DFT results

AlPSe (P21/m) by r²SCAN+rVV10 → calculated band gap energy Eg of the free-standing monolayer 1.10 eV
Fe2Al3Si (Fd-3m), neutral Fe vacancy, Fe-rich by r²SCAN → formation energy without structural relaxation 1.20 eV, change in total magnetic moment 2.7 Bohr magnetons
Cs3Bi2Br9 (P-3m1), Br vacancy, site 6i at 0.16 0.84 0.66 by r²SCAN+rVV10 with HSE06 band edges → emission FWHM at 300 K for hole capture in charge state 0 0.51 eV
ZrRhNaO4 (Imma), Na vacancy, in the growth that favours it most by r²SCAN with HSE06 band edges (remark: further charges may be stable) → midgap formation energy 0.71 eV
monoclinic double perovskite NbInSr2O6, antisite Sr on the In sublattice by r²SCAN with HSE06 band edges (remark: further charges may be stable) → number of unpaired electrons in the +1 charge state 0.00, number of unpaired electrons in the 0 charge state 1, number of unpaired electrons in the -1 charge state 0.00
Ba3WO6 (R-3), (01-12) surface, ending in Ba over BaO2, from the bulk band edges by r²SCAN → valence band maximum below the vacuum level 4.0 eV
Tc3Se4I (P21/c), H interstitial defect by r²SCAN+rVV10 with HSE06 band edges → 0–0 transition energy for hole capture starting from charge state 0 1.12 eV, Franck–Condon relaxation energy on hole trapping by the 0 charge state 0.69 eV, average phonon energy ⟨ħω⟩ for hole trapping at a defect of charge 0 25 meV, lower-bound Huang-Rhys factor for capture of a hole by the defect with charge 0 27.8, classical energy barrier for hole capture by multiphonon emission at charge 0 0.07 eV
Rb2SeI2Cl4 (I4/m), Cl vacancy, in equilibrium with the phases into which the crystal would decompose by r²SCAN+rVV10 with HSE06 band edges → formation energy E_f of the defect with charge +1 for a Fermi level at the top of the valence band -0.10 eV, formation energy E_f of the defect with charge 0 for a Fermi level at the top of the valence band 0.73 eV, formation energy E_f of the defect with charge -1 for a Fermi level at the top of the valence band 2.12 eV
AlxTb1−xB2 (x = 0.25) (P6/mmm), randomly substituted solid solution by r²SCAN → mixing enthalpy ΔH_mix 24.3 meV atom⁻¹, mixing enthalpy interaction parameter 0.389 eV per shared site, density 6.97 g/cm3, deviation from Vegard's law, (V − V_Vegard)/V_Vegard 4.2 %
PrOBr (P4/nmm), antisite Br on the O sublattice by r²SCAN+rVV10 with HSE06 band edges (remark: further charges may be stable) → number of unpaired electrons in the +1 charge state 0.00, number of unpaired electrons in the 0 charge state 1
BaGeOF4 (Pbcm), N substituting for O by r²SCAN with HSE06 band edges → no-phonon line energy for electron trapping by the defect in charge state 0 3.16 eV, reorganization energy for electron capture by the q = 0 defect 1.46 eV, average phonon energy for electron capture in charge state 0 55 meV, lower bound to the Huang-Rhys S factor for electron capture at a centre in charge state 0 26.7, classical barrier height Eb for radiationless electron capture at defect charge 0 0.50 eV, peak photon energy emitted if electron capture by the 0 charge state is radiative 1.70 eV
Al6Ge5 (R-3c), P on Ge's site, site 12c at 0 0 0.14, in the growth that favours it most by r²SCAN with HSE06 band edges → midgap formation energy 0.88 eV